First-principles data

Task: estimate the DD-r2SCANH result for trigonal Pb$_{3}$TiSn$_{2}$O$_{9}$ (space group P3m1).
Answer: calculated widest gap near the Fermi level 4.216 eV and calculated gap between filled and empty levels 4.216 eV

Task: estimate the HSE06 result for a two-dimensional structure of SrGe$_{2}$I$_{6}$.
Answer: calculated widest gap near the Fermi level 3.084 eV and calculated gap between filled and empty levels 3.084 eV